First-principles data

| Crystal | Case | Method | Remark | Result |
|---|---|---|---|---|
| α-cristobalite SiO2(101) with a surface fluorine density of 4.9 nm⁻² | etch step (*O)2SiF2 + ClF3(g) → (*O)SiF3 + *OClF2 (ClF3 breaking the Si-O back bond; once the site has reacted with 1 HF), in-plane cell area of 1.63 nm² | HSE06-D3(BJ)//r2SCAN+rVV10 with a CCSD(T) cluster correction | r2SCAN+rVV10 missed its lab check on barriers; a lower path may exist; other bonds change too | reverse barrier 0.87 eV |
| 2×1-reconstructed Si(001), otherwise H-terminated | reaction SiH2CH3* + H* → SiH2* + CH4(g) (elimination from an adsorbed fragment; the group's CH3 leaves with the other site's H) at neighbouring atoms of two dimers in one row (Ge-SiH2CH3 and Ge-H), surface supercell of 2.36 nm² | r2SCAN+rVV10 | not checked against measurements; the path's product lies well above the lowest | reverse barrier (from the adsorbed products) 0.53 eV |
| Si(111), with one Cl on each top Si atom | etch step (*Si)2SiCl2 + F2(g) → (*Si)SiCl2F + *SiF (F2 breaking the Si-Si back bond; once the site has reacted with 1 Cl2), 1.15 nm² cell | RPBE//r2SCAN+rVV10 | r2SCAN+rVV10 missed its lab check on barriers; a lower path may exist; a structure isn't fully relaxed; an adsorbed atom starts beneath the surface; includes the strain of a crowded layer; other bonds change too | reverse barrier 7.50 eV |
| Si dangling bond backed by two C and one N near the nitrided SiO2/4H-SiC(11-20) interface | 0.6 Å into the 4H-SiC from interface 1, total charge +1, reaction: among the atoms of Si-H, a step that forms C-H | HSE | one path at one site in one model; a more direct path may be much lower; the end differs between HSE06 and r2SCAN; this method missed its lab check | reverse barrier 0.17 eV |
| vacant O site near the boundary between non-crystalline Al2O3 and non-crystalline InGaZn4O7 | 0.2 Å into the amorphous InGaZn4O7 from interface 2, total charge +1, reaction: H in the O vacancy → the vacancy + H on a nearby anion | r²SCAN | one path at one site in one model; may include a change elsewhere in the stack; the end differs between HSE06 and r2SCAN; not checked against measurements | reverse barrier 1.41 eV; reaction energy (final less initial state) 0.04 eV |
| amorphous InGaZnO4 surface bearing 6.9 OH per square nanometre | etch step *In + *OH + HF(g) + NH3(g) → *In-F + H2O(g) + NH3(g) (HF turning OH into H2O, with NH3 as the proton's relay, with its F going to In), cell area 1.16 nm² | r2SCAN+rVV10 | not checked against measurements; a barrierless path may exist; a higher saddle may lie on the way; one patch of a glass that a learned potential made; the saddle covers only a later part of the step; the saddle covers only part of the step; the surface is metastable, as it has a lower form | reverse barrier (from the adsorbed products) 0.11 eV |
| an O vacancy near the interface of orthorhombic Hf0.5Zr0.5O2(100) on amorphous Al2O3 | 0.0 Å into the amorphous Al2O3 from interface 1, total charge +1, reaction: H in the O vacancy → the vacancy + H on a nearby anion | HSE | one path at one site in one model; the products have a lower arrangement; not checked against measurements | reverse barrier 0.12 eV; reaction energy (final less initial state) 2.56 eV |
| vacant O site near the boundary between non-crystalline HfO2 and non-crystalline Al2O3 | 0.9 Å into the amorphous HfO2 from interface 1, total charge +2, reaction: H in the O vacancy + H on a nearby anion → the vacancy + H2 | r²SCAN | one path at one site in one model; may include a change elsewhere in the stack; the products have a lower arrangement; not checked against measurements | reverse barrier 0.43 eV; reaction energy (final less initial state) 0.67 eV |